{"formula": "chalcopyrite magnesium silicon arsenide", "xc": "DFT (r2SCAN)", "fixed-lattice dE_CBM/dT at 300 K [meV/K]": -0.14, "CBM ZPR (fixed lattice) [meV]": -32, "electron–phonon renormalisation of the conduction band minimum at 300 K with fixed lattice parameters [meV]": -59}
{"formula": "ZrHf7O16", "sg": "P1", "xc": "DFT (r2SCAN)", "VBM shift per unit temperature at 300 K excluding lattice expansion [meV/K]": 0.40, "zero-point shift ΔE_VBM without lattice expansion [meV]": 259, "valence band edge shift at 300 K (fixed lattice) [meV]": 323}
{"formula": "Al3GaO6", "sg": "R-3", "xc": "DFT (r2SCAN)", "VBM shift per unit temperature at 300 K excluding lattice expansion [meV/K]": 0.32, "zero-point shift ΔE_VBM without lattice expansion [meV]": 423, "valence band edge shift at 300 K (fixed lattice) [meV]": 464}